Calculated properties

- cubic AcSCl (space group F-43m), (110) surface, 17.2 Å film: HSE06 electron affinity 1.40 eV
- tetragonal Ni3Pt4V (space group I4/mmm), O_i× center, 32-atom cell: PBEsol DOS near E_F (about ±0.4 eV) 1.231 states/eV per atom, spin polarization near the Fermi level -12.48 %, net μ_spin per cell 3.506 μB, largest on-site spin moment 0.374 μB
- Y3ScAg2 (space group P4/mmm), (110) surface, 10.1 Å film: r²SCAN+SOC (remark: doubtful: it includes the strain energy of another functional's geometry) surface energy 1.03 J m⁻²
- trigonal Sn2TaSSe5 (space group P3m1): TASK DOS near E_F (about ±0.4 eV) 0.222 states/eV per atom